Simulation summary

## SiGe in R-3m, -1.5% biaxial strain in the (11-20) plane
LDA results
strain energy Es: 5.822 meV per atom
average of the two in-plane principal stresses (tension taken as positive): -3.066 GPa